First-principles data

Within vdW-DF-cx, sodium trichloride (NaCl<sub>3</sub>) in No. 166 (+1% [1-100] uniaxial strain, lateral dimensions fixed) is found to have a ΔE vs. the undeformed cell of 0.138 meV/atom and a uniaxial tensile stress (negative in compression) of 0.147 GPa.

Hf<sub>2</sub>CS MAX phase (biaxially strained by -3% in the (0001) plane) was studied in PET-OMAD-S (machine-learned potential), where its ΔE vs. the undeformed cell equals 28.40 meV/atom and its mean in-plane stress (negative in compression) equals -10.78 GPa.